Cu2Al (No. 141); PBEsol; volume: 12.3 Å³/atom
Al2SnSe (No. 122); HSE06; volume: 26.8 Å³/atom
BaSr3Cu2O6 (No. 5); r²SCAN; volume: 15.2 Å³/atom
Ta2NbW6Al3 (No. 71); HISS (remark: doubtful: it relaxed to a cell whose proportions differ from the given one's by over 8%); volume: 16.2 Å³/atom